Simulation summary

Q: What does r2SCAN+rVV10 give for the reaction Ru(tmm)(CO)3 → Ru(tmm)(CO)2* + CO* (Ru(tmm)(CO)3 = tricarbonyl(trimethylenemethane)ruthenium) on O-precovered Ru(0001) (θ = 0.25 ML, hcp hollows, 2×2 structure) (1.01 nm² cell)?
A: The Bader charge of the reacting C atom at the transition state is 0.75 e.